At the LDA level, Sn$_3$SSe$_3$Te$_2$ (space group P3m1) shows a volume of 25.4 Å³ per atom.
According to HISS, Ta$_2$Si (space group I4/mcm) (under uniaxial strain of +2.4% in the [100] direction, other dimensions fixed) has a lowest zone-center optical phonon frequency (negative if imaginary) of 115.8 cm-1.
According to r2SCAN+D3(BJ)-ATM, Mg2ScWS5O (space group P1) has a volume of 18.2 Å³ per atom.
According to MACE-MPA-0 (machine-learned potential), MoAs$_2$ (space group P-6m2) (remark: doubtful: it relaxed to a cell whose proportions differ from the given one's by over 8%; without LO-TO splitting) has a highest phonon wavenumber at q = 0 (without LO–TO splitting) of 252 cm-1.
At the PBEsol level, AgCuCo$_2$O$_4$ (space group P-6m2) shows a Debye temperature from elastic wave velocities of 455.8 K.
According to v2-sregTM, rock-salt TiC has a calculated E$_{gap}$ of 0.00 eV.
According to r2SCAN+rVV10, PbZn$_3$Se$_2$Te$_2$ (space group R3m) has a volume of 28.3 Å³ per atom.
According to PBEsol, LiZrPtGa (space group F-43m) ((001) in-plane biaxial strain of +1.5%) has a calculated E$_{gap}$ of 1.35 eV.